monoclinic TlAsSe₂ [Cm]
functional: r²SCAN
crystallographic density Dx: 6.72 g cm⁻³
cohesive energy per atom: 2.74 eV atom⁻¹

tetragonal SrAu₂GeS₄ [P-42₁c]
functional: r2SCAN+rVV10
crystallographic density Dx: 6.18 g cm⁻³
cohesive energy per atom: 4.05 eV atom⁻¹

tetragonal Nb₅Mo₄Pd [P4/mmm]
functional: rev-vdW-DF2
crystallographic density Dx: 9.53 g cm⁻³
N(EF): 0.97 per eV per atom

rhombohedral CaThAs₂ [R-3m]
functional: r2SCAN+rVV10
crystallographic density Dx: 6.43 g cm⁻³
signed distance to the hull of all other phases (positive above): -54 meV atom⁻¹
cohesive energy per atom: 5.27 eV atom⁻¹

hexagonal BaCuPb [P6₃/mmc]
functional: r²SCAN
crystallographic density Dx: 7.22 g cm⁻³
signed distance to the hull of all other phases (positive above): 177 meV atom⁻¹
cohesive energy per atom: 3.27 eV atom⁻¹
N(EF): 0.84 per eV per atom

cubic ZrRhBi [F-43m]
functional: r²SCAN
crystallographic density Dx: 10.18 g cm⁻³
signed distance to the hull of all other phases (positive above): -235 meV atom⁻¹
cohesive energy per atom: 5.31 eV atom⁻¹

monoclinic AsSeI [P2₁/c]
functional: r2SCAN+D4
crystallographic density Dx: 5.03 g cm⁻³
signed distance to the hull of all other phases (positive above): -17 meV atom⁻¹

orthorhombic Ir₂Te₃ [Pbcn]
functional: r²SCAN
crystallographic density Dx: 11.33 g cm⁻³
signed distance to the hull of all other phases (positive above): 48 meV atom⁻¹
cohesive energy per atom: 4.47 eV atom⁻¹
N(EF): 0.07 per eV per atom